Calculated properties

r2SCAN+rVV10 and r2SCAN run on cesium antimony bromide [#164] finished: binding energy of the hole polaron = 104 meV